DFT results

At the r2SCAN+rVV10, from the optical spectrum level, PaSb<sub>2</sub> (P4/nmm) shows an intraband plasma frequency of 3.13 eV.
According to r2SCAN, from the optical spectrum, Ca<sub>2</sub>VO<sub>4</sub> (I4/mmm) has an intraband plasma frequency of 2.43 eV.